Calculated properties

| Crystal | Space group | Case | Method | Result | experiment |
|---|---|---|---|---|---|
| Cs2NaCoF6 | R-3m | under biaxial strain of +0.5% in the (0001) plane | DFT-PBEsol | magnetization M 0.40 μ_B/atom | - |
| SiO2 | P6_322 | under biaxial strain of -1.2% in the (0001) plane | HSE06@PBE | calculated band gap 7.28 eV | unstrained SiO2 (amorphous, fused silica): band gap 9.0 eV (298 K) |